First-principles data

Crystal	Space group	Case	Theory	Remark	Result
tetragonal PdSi$_{3}$P$_{4}$	I$\bar{4}$2m	As dopant on a Si site (As$_{Si}$) (site 1 of 2), 1 in 12	r2SCAN	-	ΔE$_{sub}$ 1.9 eV
Sn5BiSe6	C2/m	In substituting for Sn (site 3 of 3), 1 in 20	r2SCAN+rVV10	doubtful: the cells may differ in a second way, such as a distortion that only some of them made, so their differences needn't come from the stated change	N(E) within ~0.4 eV of E$_{F}$ 0.280 states/eV per atom
Pd$_{7}$In intermetallic	-	(100) film, about 8 Å thick, with Al for the outermost In	HISS	-	calculated band gap 0.0 eV
rhombohedral Ti$_{3}$VCN$_{3}$	R3m	-	PBEsol	-	volume 9 Å³/atom
ZnO	R3m	neutral Zn vacancy (site 2 of 3), 24-atom cell, O-rich	BEEF-vdW	doubtful: it includes the strain energy of another functional's geometry	formation energy E$_{f}$ 2.3 eV
orthorhombic Sr$_{2}$CaAu intermetallic	Pnma	(0 0 1)-oriented surface, 10.7 Å film	MS-PBEl	-	E$_{vac}$ − E$_{F}$ 2.4 eV
cubic barium ruthenium aluminum oxide Ba$_{2}$RuAlO$_{6}$	Fm$\bar{3}$m	-	HSE06	not the ground state	Poisson's ratio (Hill) 0.257; aggregate compressional wave velocity V$_{P}$ 6.783 km/s; transverse elastic wave velocity in the polycrystal 3.877 km/s; θ$_{D}$ from the mean sound velocity 557.7 K
orthorhombic yttrium nickel germanide YNiGe	Pnma	neutral Ni-on-Ge antisite (Ni$_{Ge}$), 24-atom cell, from the pure elements	HSE06	doubtful: it includes the strain energy of another functional's geometry	formation energy E$_{f}$ 2.1 eV
calcium zirconium oxide	-	(010) film, about 10 Å thick (on the ordered crystal's own axes), with Mg for the outermost Ca	HSE06	-	calculated smallest direct gap 4.124 eV
monoclinic Sc$_{4}$BiTe$_{2}$Se	P2/m	neutral Te vacancy (V$_{Te}$) (site 1 of 2), 32-atom cell, from the pure elements	HSE06	doubtful: it includes the strain energy of another functional's geometry	formation energy E$_{f}$ 3.7 eV
monoclinic strontium metavanadate	C2/c	(0 0 1)-oriented surface, 11.2 Å film	r2SCAN	-	surface energy γ 0.5 J m-2
monoclinic silver gallium sulfide Ag$_{2}$GaS$_{3}$	Cc	(0 1 0)-oriented surface, 6.0 Å film	HISS	doubtful: it includes the strain energy of another functional's geometry	surface energy γ 0.5 J m-2
tetragonal MnCo$_{5}$Ga$_{4}$ intermetallic	P4/mmm	-	PBEsol	-	second-order elastic constant C$_{13}$ 174.0 GPa; second-order elastic constant C$_{33}$ 261.4 GPa; second-order elastic constant C$_{44}$ 128.3 GPa; largest atomic spin magnetic moment 2.783 μB; Poisson's ratio (Hill) 0.313; aggregate compressional wave velocity V$_{P}$ 5.867 km/s
cubic MnAgCuAl intermetallic	F$\bar{4}$3m	-	SOGGA	-	largest atomic spin magnetic moment 3.544 μB; magnetocrystalline anisotropy energy (positive for an easy axis) 0.000 meV/atom; K$_{MCA}$ (> 0 for an easy axis) 0.000 MJ/m³; orbital contribution to the magnetic moment of the most magnetic element 0.003 μB
tetragonal ordered CdS$_{0.2}$Se$_{0.8}$	I$\bar{4}$	neutral Cu in an interstitial position (Cu$_{i}$), 30-atom cell, from the pure elements	PBEsol	-	formation energy E$_{f}$ 1.8 eV
hexagonal vanadium gallium oxide VGaO$_{3}$	P6$_{3}$/mmc	-	r2SCAN+rVV10	-	largest atomic spin magnetic moment 1.707 μB
triclinic lanthanum platinum silicide La$_{3}$PtSi$_{3}$	P$\bar{1}$	neutral Kr in an interstitial position (Kr$_{i}$), 28-atom cell, from the pure elements	PET-MAD-S 1.6 (machine-learned potential)	-	formation energy E$_{f}$ 5.0 eV
Mg2SeBr2	C2/m	-	rVV10	-	volume 25 Å³/atom
Nd2O2S	P-3m1	(10-11) surface, 9.0 Å film	PBEsol	-	average nearest-neighbor distance ⟨d$_{NN}$⟩ 2.333 Å; z$_{max}$ − z$_{min}$ of the slab's atomic positions 7.848 Å; minimum distance between any two atoms 2.131 Å
hexagonal niobium(IV) selenide	P6$_{3}$/mmc	As dopant on a Nb site (As$_{Nb}$) (site 1 of 2), 1 in 12	r2SCAN	doubtful: it includes the strain energy of another functional's geometry	ΔE$_{sub}$ 3.4 eV
rhombohedral aluminum niobium carbide Al$_{4}$Nb$_{3}$C$_{6}$	R$\bar{3}$m	neutral C vacancy (V$_{C}$) (next to 3 Al and 3 Nb), 52-atom cell, from the pure elements	r2SCAN+SOC	-	formation energy E$_{f}$ 1.1 eV
monoclinic InGa$_{5}$Se$_{5}$S	Cm	-	HSE06+D3(BJ)	-	calculated band gap 1.8 eV
hexagonal Rh$_{3}$Cu intermetallic	P$\bar{6}$m2	(11$\bar{2}$0)-oriented surface, 6.7 Å film	r2SCAN	-	average nearest-neighbor distance ⟨d$_{NN}$⟩ 2.544 Å; z$_{max}$ − z$_{min}$ of the slab's atomic positions 5.134 Å; minimum distance between any two atoms 2.457 Å
RuIr$_{8}$ intermetallic	-	(110) film, about 12 Å thick ({100} on the underlying cubic axes), with Co for the outermost Ir	PBEsol	doubtful	total magnetic moment per atom 0.6 μB/atom